ordered CdS$_{0.5}$Se$_{0.5}$(11$\bar{2}$0) slab (R3m), 4.3 Å thick film by MACE-MPA-0 (machine-learned potential) → specific surface energy 0.22 J m-2
wurtzite GaN(10$\bar{1}$0) slab (P6$_{3}$mc), 11.2 Å thick film by PBE+D3 (remark: doubtful: it includes the strain energy of another functional's geometry) → specific surface energy 1.93 J m-2
Re$_{2}$N(10$\bar{1}$0) slab (P6$_{3}$/mmc), 4.9 Å thick film by PET-OMat-S (machine-learned potential) → specific surface energy 1.81 J m-2
MgS(10$\bar{1}$0) slab (P6$_{3}$mc), 3.5 Å thick film by RPBE (remark: doubtful: it includes the strain energy of another functional's geometry) → specific surface energy 0.40 J m-2